Calculated properties

Q: What does r2SCAN meta-GGA give for MgZn3Te4 (P-43m) ((110)-plane biaxial strain: -1.5%) (remark: without LO-TO splitting)?
A: The highest zone-center phonon is 275 cm⁻¹.

Q: What does r2SCAN meta-GGA give for wurtzite aluminum phosphide (P63mc) ((0001)-plane biaxial strain: +2%)?
A: The strain normal to the (0001) plane is -0.893 %.

Task: estimate the r2SCAN+SOC result for K2AgYI6 (R3).
Answer: hole mass (harmonic mean over directions) 0.832 m_e

Task: estimate the DFT-LDA result for 2H-tin disulfide ((10-10)-plane biaxial strain: -0.8%).
Answer: volume 21 Å³ per atom